According to HSE06, as a correction to r2SCAN+rVV10, the (201) surface of BaNbO2N (P4/mmm) has an ionisation energy by HSE06 of 4.67 eV and an electron affinity by HSE06 at the most stable face of 3.63 eV.
According to HSE06, as a correction to r2SCAN+rVV10, the (0001) surface of Sr5Nb4O15 (P-3c1) has an ionisation energy by HSE06 of 6.39 eV and an electron affinity by HSE06 of 1.99 eV.